{"formula": "beta-zirconium monosilicide", "sg": "Cmcm", "case": "partner: Al(111), face: (0 1 0)", "xc": "DFT (r2SCAN)", "work of adhesion W_ad on Al(111) (r2SCAN) [J/m²]": 2.27, "ratio of work of adhesion to work of cohesion for the interface with Al(111) (DFT-r2SCAN)": 1.20, "interfacial energy with Al(111) (r2SCAN) [J/m²]": 0.80}